Computed values

Within HSE, the lanthanum-lutetium pair (LaHf–LuHf) in baddeleyite-type HfO2 (charge -1, spin 1/2, about C1 symmetry, nucleus: Lu with 7 O at 2.13 to 2.47 Å, part of the defect, 2.14 Å from the atom with the most spin) (remark: this charge is never the stable one; the isotropic part lacks core polarization) is found to have a principal ¹⁷⁵Lu hyperfine value (smallest in size) of -50.0 MHz, a principal ¹⁷⁵Lu hyperfine value (middle in size) of -58.7 MHz and a principal ¹⁷⁵Lu hyperfine value (largest in size) of -61.2 MHz.